Calculated properties

* a-InGaZnO4 model prepared by cooling at 270 K/ps, O atom (bonded to 1 In and 3 Zn; 3.99 Å from the defect) at an O vacancy holding one H (charge -1; as H on metal; the missing O was bonded to 1 In and 3 Zn; nearest metals In at 1.6 Å, In at 1.8 Å, Zn at 2.0 Å, Zn at 3.6 Å and In at 3.9 Å): r²SCAN (remark: such values missed their lab check; a learned potential made the glass; metals trap two of the electrons, and in HSE06 such forms are almost never as stable as charge +1; includes a lasting rearrangement of the glass) nuclear quadrupole coupling constant C_Q of ¹⁷O 2.10 MHz, EFG asymmetry parameter η 0.03
* Al3Sc (Pm-3m), free-standing 0.95 nm diameter [110] nanowire, 24 atoms per repeat, as Al18Sc6: RPBE on rescaled r2SCAN geometries Fermi-level DOS per atom 0.520 states/(eV atom)
* Hf0.5Zr0.5O2 (polar orthorhombic Pca2₁) doped with Sm on 6.25% of the cation sublattice and charge-balanced by vacancies on 1.56% of O sites, stress-free, one quasi-random Hf15Zr15Sm2O63 cell, single domain, axis 1 the long one and 3 along the polarization as counted from fluorite: LDA (remark: not checked against measurements) 33 component of the piezoelectric strain tensor d -3.5 pm/V, 31 component of the piezoelectric strain tensor d -0.3 pm/V, 32 component of the piezoelectric strain tensor d -2.8 pm/V, 15 component of the piezoelectric strain tensor d -1.5 pm/V, 24 component of the piezoelectric strain tensor d 8.5 pm/V, effective d33,f of a film clamped by its substrate, along c -4.62 pm/V
* amorphous HfO2 with 6.7 OH per nm², band of the O-H stretch of OH bonded to two Hf (the highest in wavenumber of 3 such; one mode per cell), 1.2 nm² cell: rev-vdW-DF2 (remark: one small patch, and a learned potential made the glass) average bond length for the stretching mode 0.969 Å
* amorphous In-Ga-Zn oxide (In:Ga:Zn = 3:1:2), Zn atom (bonded to 4 O; 3.20 Å from the defect) at interstitial H (charge -1; as H on metal; nearest metals Zn at 1.7 Å, In at 1.9 Å, In at 2.8 Å, Zn at 3.0 Å and Zn at 3.2 Å): HSE06 on r2SCAN geometries (remark: such values missed their lab check; a learned potential made the glass; usually not the lowest form at this charge; includes a lasting rearrangement of the glass; the sign means little, as η is near 1) zinc-67 quadrupolar coupling C_Q 15.2 MHz
* third transition state in the aqueous oxidation of the Ge-Si bond of Ge(SiH3)(OH)2-SiH3 (a cluster model of SiGe) by HO2⁻, no further explicit waters, etchant at 1 mol/L, multistep oxidation; at this point: Ge-O forms and O-O breaks: B3LYP-D4/C-PCM distance between the central Ge and the leaving Si 4.894 Å, magnitude of the imaginary wavenumber 285 1/cm, forming Ge–O bond distance 2.777 Å, forming bond–leaving group bond angle 22 deg
* Al5Mo (R-3c, rhombohedral), r2SCAN structure: LAK + Boltzmann transport with a constant relaxation time (remark: the same calculation in r2SCAN missed its lab check on Hall coefficients for a constant mean free path) low-field Hall coefficient R0 for H ∥ a at T = 295 K -2.35 ×10⁻¹⁰ m³/C, ordinary part of the weak-field Hall coefficient at 295 K for H//c (RH < 0 if electron-like) -2.38 ×10⁻¹⁰ m³/C, direction-averaged ordinary low-field Hall coefficient RH at 295 K (negative for electrons) -2.36 ×10⁻¹⁰ m³/C
* 2-atom In cluster on the bare GaN(10-10) surface, lowest form found, unreacted with the surface: rev-vdW-DF2 (remark: the same calculation in r2SCAN+rVV10 missed its lab check) energy gain per atom on clustering of isolated adatoms (positive if clustering is favourable) 0.07 eV, energy required to detach a single atom from the cluster onto the bare surface as an isolated adatom 0.15 eV, Eb = (E_slab + n E_atom − E_cluster/slab)/n 2.22 eV
* In- and Nb-codoped o-ZrO2 (Pca2₁), In at 12.5% and Nb at 12.5% of the cation sublattice, stress-free, one quasi-random Zr24In4Nb4O64 cell, lowest unconstrained path found for polarization reversal in 32 formula units: r2SCAN+rVV10 (remark: not checked against measurements) transition-state energy for polarization switching, relative to the initial polar state 26.6 meV per formula unit
* HN(CH3)2_ads on ruthenium (10-11): rev-vdW-DF2 (remark: this method missed its lab check) adsorption energy (negative values indicate binding) -1.50 eV, formation energy relative to CH4(g), NH3(g) and H2(g) 0.39 eV
* V_N near the Si4O5N2/Si(001) interface, 3.4 Å into the amorphous Si4O5N2 from interface 1, at a site bonded to 3 Si: r²SCAN (remark: one site in one model; the same calculation in HSE06 missed its lab check) Fermi energy relative to the Si VBM at which charge states 0 and -1 are equally stable 0.76 eV
* Ar + Pb system (two neutral atoms in free space), lowest electronic state found, relative to the separate atoms: scalar-relativistic PBE0 (remark: not checked against measurements; lacks spin-orbit coupling, which matters here) V(r = 2.8 Å) 0.124 eV, V(r = 3 Å) 0.019 eV
* a-In–Ga–Zn–O with cation ratio In:Ga:Zn = 3:1:1, O atom (bonded to 3 In and 1 Ga at 1.87 to 2.22 Å), defect-free, quenched sample 3: r2SCAN with semicore states (remark: such values missed their lab check; a learned potential made the glass; the sign means little, as η is near 1) nuclear quadrupole coupling constant C_Q of ¹⁷O 2.30 MHz
* Na + Tc system (two neutral atoms in free space), lowest electronic state found, classical scattering by the repulsive part of the potential, Na striking Tc at rest, by laboratory energy: scalar-relativistic r2SCAN (remark: not checked against measurements) Sn(E = 123 eV) 130 eV Å², Sn(E = 370 eV) 221 eV Å², Sn(E = 1235 eV) 365 eV Å², Sn(E = 3704 eV) 516 eV Å²
* model native oxide of Mo: a-MoO3, 4.1 OH nm⁻², reaction O-H* + MoCl5 → O-MoCl4* + HCl at a full inhibitor layer of butanethiol (bound by BuSH + OH* → C4H9S* + H2O; 4.1 per nm²), less one molecule per cell,, 1.46 nm² cell: rev-vdW-DF2//r2SCAN+rVV10 (remark: not checked against measurements; one patch of a glass that a learned potential made) ΔE, separated reactants → separated products -0.04 eV
* clean (110)-oriented RuAl surface, surface Ru atom (bonded to H, 6 Al and 4 Ru; level with the adsorbate-free surface's top heavy atom; one of 2 alike) beside reacted GeH4 (split into GeH2 (on Ru) and 2 × H (on Ru)), coverage 1.00 per nm²: PBEsol ΔSCF on r2SCAN+rVV10 geometries (remark: its lab check passed, but had no case like this; other products may be lower) XPS chemical shift of Ru 3d5/2 from the substrate component -0.03 eV
* SiO2/4H-SiC stack with (0001) and (000-1) interfaces, O vacancy (charge +2; 3.8 Å into the amorphous SiO2 from the interface at the C face (000-1) of 4H-SiC; nearest its centre are O at 2.3 Å, Si at 2.6 Å and O at 2.8 Å) in a stack: PBEsol on HSE06 geometries (remark: atoms' shifts narrowly missed their lab check; one small model of the interface; atoms move off their sites) initial-state O 1s core-level shift (CLS) in binding energy due to the defect for a single atom at 3.0 Å from its centre (highest in value of 3 inequivalent sites there) 1.59 eV, defect-induced initial-state O 1s core-level shift for one atom 3.2 Å from the defect center 1.22 eV, defect-induced initial-state Si 2p core-level shift for one atom 3.2 Å from the defect center 1.88 eV, defect-induced initial-state O 1s core-level shift for one atom 3.3 Å from the defect center 0.71 eV, defect-induced initial-state O 1s core-level shift for one atom 3.4 Å from the defect center 0.74 eV, defect-induced initial-state O 1s core-level shift for one atom 3.5 Å from the defect center 1.44 eV
* reactant complex of the gas-phase reaction HfCpCl3 + C6H5OH → Hf(OC6H5)CpCl2 + HCl, singlet; second reactant: a molecular model of a phenolic hydroxyl; surface modeled: an oxidised carbon mask, or a resist: r2SCAN-D4//ωB97X-D3(BJ) (remark: not checked against measurements) H_rel (298 K, separated reactants as zero) -30.9 kJ/mol
* splitting of Si(OH)3-OGe(OH)3 (model cluster for the oxide of SiGe) at its Si–O bond with HF2⁻ as the etchant in aqueous medium, 3 further explicit waters, etchant at 1 mol/L, associative path: r2SCAN-D4/SMD//B3LYP-D4 (remark: this method missed its lab check) overall free-energy barrier ΔG‡ (25 °C, largest climb from the reactants or any earlier minimum) 44.5 kJ/mol, base-10 logarithm of the per-bond Eyring rate in s⁻¹ at 25 °C and an etchant concentration of 1 mol L⁻¹ 5.0
* Ir(CH3C(O)CC(CH3)O)(acac)2 adsorbed on Ir(111) precovered with 15.5 Si per nm², 1.61 nm² cell, acac: acetylacetonate: rev-vdW-DF2 (remark: an adsorbed state may be short-lived) minimum bond length from adsorbed-species iridium to surface silicon 2.19 Å, minimum bond length from adsorbed-species carbon to surface silicon 1.89 Å, minimum bond length from adsorbed-species oxygen to surface silicon 1.70 Å, d_max(C-C) within the adsorbate 1.57 Å, maximum Ir-O bond length within the adsorbate 2.29 Å, maximum C-O bond length within the adsorbate 1.48 Å
* polar orthorhombic (Pca21) ZrO2 with Ca on 3.12% of the cation sites and compensating vacancies on 1.56% of the O sites, (001) film at +2% biaxial strain, one quasi-random Zr31CaO63 cell, uniform polarization reversal with the polar and spacer layers swapping roles: GGA-PBEsol (remark: not checked against measurements) transition-state energy for polarization switching, relative to the initial polar state 16.1 meV per formula unit, energy difference between the reversed and initial states at fixed dopant positions 11.6 meV per formula unit, spontaneous polarisation along c, taken as half the switched charge 42.6 μC/cm2
* C at the asymmetric 33.6° grain boundary (-2 -13 5)/(-3 -3 2) (Σ33) in bcc Mo, lowest arrangement found, 1.43 solute atoms per nm²: r²SCAN (remark: not checked against measurements) mean segregation energy per solute atom from the most favorable site in bulk Mo, negative if bound -2.39 eV
* He + Fe system (two neutral atoms in free space), lowest electronic state found, relative to the separate atoms: scalar-relativistic CCSD(T) (remark: not checked against measurements) V(r = 0.6 Å) 69.68 eV, V(r = 0.7 Å) 42.15 eV, V(r = 0.8 Å) 25.97 eV, V(r = 0.9 Å) 16.15 eV, V(r = 1 Å) 10.20 eV, V(r = 1.1 Å) 6.643 eV
* Zr + Zr system (two neutral atoms in free space), lowest electronic state found, relative to the separate atoms: scalar-relativistic CCSD(T) (remark: not checked against measurements) V(r = 1 Å) 198.6 eV, V(r = 1.1 Å) 125.7 eV, V(r = 1.2 Å) 79.92 eV, V(r = 1.3 Å) 50.23 eV, V(r = 1.4 Å) 30.69 eV, V(r = 1.5 Å) 17.93 eV